First-principles data

| Compound | Space group | Method | Result |
|---|---|---|---|
| Cs2PaI8 | C2/m | r2SCAN+rVV10 | average QTAIM atomic volume of Cs 40.7 Å^3; average QTAIM atomic volume of Pa 21.0 Å^3; average QTAIM atomic volume of I 51.9 Å^3 |
| Sn3SbTe4 | I4/mmm | r2SCAN+rVV10 | average QTAIM atomic volume of Sn 25.8 Å^3; average QTAIM atomic volume of Sb 29.0 Å^3; average QTAIM atomic volume of Te 36.3 Å^3 |